Relaxed structures from a DFT study of the etch step (*NH)2(*O)Si(OH) + HF(g) → (*NH)2SiF(OH) + *OH (HF breaking the Si-O back bond, with a neighbouring group of the surface as the proton's relay) on amorphous Si2N2O with 1.7 NH2, 3.4 OH and 3.4 NH per nm²

They can include metastable forms, forms that only their symmetry keeps from distorting, and reference structures, such as a clean host or a free molecule. Many lattices were held, and may come from another functional. Learned potentials proposed many of the starting structures, and made any amorphous part.

A slab (24 H, 38 N, 18 O and 35 Si atoms), relaxed in r2SCAN+rVV10 with the first 43 atoms held:
115
Lattice="10.922 0 0 0.0679 10.7905 0 0 0 25" pbc="T T F"
H 0.708 9.594 6
H 10.115 7.177 6.79
N 0.896 10.101 6.853
H 7.609 5.787 6.981
H 4.85 7.588 7.139
H 3.106 3.447 7.18
H 0.412 4.178 7.151
H 6.426 8.573 7.28
H 3.903 5.499 7.486
H 7.761 3.693 7.649
O 9.733 1.228 7.785
H 4.053 0.94 7.923
N 7.094 8.241 7.956
Si 10.594 10.637 7.956
N 2.712 3.195 8.079
Si 4.576 6.609 8.206
Si 7.427 6.565 8.23
Si 10.137 7.73 8.165
N 9.49 9.339 8.226
N 7.232 0.273 8.261
Si 1.631 9.395 8.302
H 3.095 9.39 8.338
N 7.762 3.069 8.437
Si 1.142 3.917 8.402
H 6.286 0.528 8.525
Si 8.35 1.501 8.583
N 0.922 7.84 8.628
Si 3.59 1.934 8.909
Si 7.85 9.495 8.861
N 6.018 6.035 9.082
N 8.939 6.819 9.06
N 0.775 10.541 9.269
N 3.588 7.161 9.469
O 0.424 2.97 9.571
N 1.164 5.246 9.554
Si 1.85 6.815 9.665
O 4.874 2.335 9.835
O 2.588 1.441 10.069
Si 8.107 3.356 10.133
N 8.503 1.684 10.305
N 9.365 4.446 10.44
Si 9.002 6.091 10.548
Si 0.161 4.258 10.594
Si 1.458 0.44 10.608
N 7.654 9.657 10.609
Si 6.163 5.465 10.73
N 6.686 3.827 10.954
Si 3.832 7.17 11.187
Si 7.766 0.537 11.253
Si 5.567 2.566 11.29
O 10.336 6.607 11.292
N 2.101 7.253 11.347
O 2.451 10.033 11.268
N 7.524 6.306 11.393
O 4.793 5.883 11.497
N 0.432 1.04 11.886
N 6.265 1.106 11.963
O 4.392 8.366 12.139
Si 1.804 8.779 12.064
N 0.134 9.108 12.071
O 4.6 3.355 12.31
N 0.421 4.02 12.322
Si 7.959 9.21 12.317
N 8.796 10.729 12.534
Si 10.424 7.64 12.553
Si 10.464 10.612 12.678
Si 0.83 2.419 12.868
Si 8.006 6.416 13.036
N 8.825 7.917 12.973
N 2.448 2.227 13.328
Si 5.917 0.178 13.441
N 6.627 9.334 13.405
Si 3.68 3.365 13.612
Si 10.754 5.073 13.716
N 0.367 6.743 13.702
N 2.308 8.678 13.714
Si 3.982 8.972 13.654
N 4.305 10.68 13.742
N 8.993 5.163 13.768
O 3.196 4.815 14.119
O 10.899 2.146 14.263
N 6.867 6.448 14.29
O 10.711 10.465 14.309
Si 3.238 1.117 14.407
O 6.592 1.001 14.7
Si 6.441 8.091 14.692
O 6.785 3.705 14.809
Si 1.379 7.67 14.776
N 4.359 2.403 14.891
N 4.772 8.21 14.948
Si 7.713 5.037 14.973
N 0.626 4.567 15.147
Si 0.333 0.874 15.224
Si 6.006 2.384 15.366
H 4.241 7.461 15.393
N 2.013 0.65 15.506
Si 2.256 5.009 15.474
H 10.784 9.085 15.519
H 0.306 3.724 15.598
N 2.361 6.681 15.778
O 0.514 8.482 15.903
O 7.377 8.474 15.983
H 7.367 9.409 16.212
H 2.27 10.684 16.157
H 3.417 3.439 16.506
H 9.55 0.995 16.635
N 8.273 5.089 16.573
O 10.511 0.971 16.66
O 2.81 4.159 16.739
H 8.961 5.799 16.788
H 2.218 6.92 16.754
N 6.197 2.412 17.056
H 7.582 5.052 17.312
H 7.069 2.733 17.454
H 5.754 1.73 17.653
